Calculations on C on Zn's site in zinc-blende ZnSe [F-43m] (neutral) with r2SCAN yield an on-site IFC of C (isotropic) of 6.0 eV/Å².